Simulation summary

Within DFT (LDA), stannite-type Cu2FeSnSe4 is found to have a near-Fermi-level density of states (DOS, window half-width ≈ 0.4 eV) of 0.485 states/eV per atom and a maximum local spin moment of 2.877 μB.

FeNiO2 (C2/m, no. 12) was studied in DFT (LDA) (remark: doubtful), where its near-Fermi-level density of states (DOS, window half-width ≈ 0.4 eV) equals 0.804 states/eV per atom.

Within DFT-PBEsol, FeCl2 (C2/m, no. 12) (remark: not the ground state; doubtful) is found to have a near-Fermi-level density of states (DOS, window half-width ≈ 0.4 eV) of 0.953 states/eV per atom.

Within DFT (LDA), Zr2SeTe3 (P3m1) (+2.4% uniaxial strain along [1-100]) is found to have a near-Fermi-level density of states (DOS, window half-width ≈ 0.4 eV) of 0.472 states/eV per atom.

PdNi6AgIn4 (Pmm2) was studied in PW91, where its near-Fermi-level density of states (DOS, window half-width ≈ 0.4 eV) equals 0.750 states/eV per atom.

Within DFT-PBE, PdSe2 (Pa-3) (-1.5% biaxial strain in the (111) plane) is found to have a near-Fermi-level density of states (DOS, window half-width ≈ 0.4 eV) of 0.559 states/eV per atom, a strain energy per atom of 3.088 meV/atom and an average of the two in-plane principal stresses (tension taken as positive) of -1.626 GPa.

Co2AuNiAs2 (P-62m) was studied in DFT (LDA) (remark: doubtful: the average over energy may be far from the value at the Fermi level itself, and can even change the other way), where its near-Fermi-level density of states (DOS, window half-width ≈ 0.4 eV) equals 0.931 states/eV per atom.

Hf3TaNb2C6 (P-3m1) (-2.4% biaxial strain in the (11-20) plane) was studied in DFT-PBE, where its near-Fermi-level density of states (DOS, window half-width ≈ 0.4 eV) equals 0.284 states/eV per atom, its strain energy per atom equals 29.01 meV/atom and its average of the two in-plane principal stresses (tension taken as positive) equals -16.17 GPa.

CrN (I4/mmm) (+2.4% biaxial strain in the (100) plane) was studied in SCAN (remark: doubtful), where its near-Fermi-level density of states (DOS, window half-width ≈ 0.4 eV) equals 0.064 states/eV per atom.

Au4Cu5Sn3 (P3m1, no. 156) was studied in DFT-r2SCAN, where its near-Fermi-level density of states (DOS, window half-width ≈ 0.4 eV) equals 0.239 states/eV per atom.

pyrite-type IrTe2 was studied in DFT-PBEsol, where its near-Fermi-level density of states (DOS, window half-width ≈ 0.4 eV) equals 0.656 states/eV per atom.

La3FeAl2O9 (P4/mmm, no. 123) ((001) biaxial strain, ε∥ = -3.6%, ε⊥ = 0) was studied in DFT-PBEsol, where its near-Fermi-level density of states (DOS, window half-width ≈ 0.4 eV) equals 0.149 states/eV per atom, its spin polarisation near the Fermi level equals -48.37 %, its maximum local spin moment equals 1.837 μB, its strain energy per atom equals 49.94 meV/atom and its average of the two in-plane principal stresses (tension taken as positive) equals -22.41 GPa.

Within r²SCAN+D3(BJ), Nb3AlC2 (P63/mmc) (+1% biaxial strain in the (0001) plane) is found to have a near-Fermi-level density of states (DOS, window half-width ≈ 0.4 eV) of 0.296 states/eV per atom.

Within DFT (LDA), LiMn4O8 (R-3m) (remark: doubtful) is found to have a near-Fermi-level density of states (DOS, window half-width ≈ 0.4 eV) of 0.320 states/eV per atom and a spin polarisation near the Fermi level of -97.52 %.

Ti4V4CN7 (Amm2, no. 38) was studied in BLYP, where its near-Fermi-level density of states (DOS, window half-width ≈ 0.4 eV) equals 0.612 states/eV per atom and its spin polarisation near the Fermi level equals 14.11 %.

Within DFT-PBEsol, LiCuZr4Sb6 (I-42m) (-3% uniaxial strain along [110], other dimensions held) is found to have a near-Fermi-level density of states (DOS, window half-width ≈ 0.4 eV) of 0.555 states/eV per atom and a uniaxial stress (+ tensile, − compressive) of -4.245 GPa.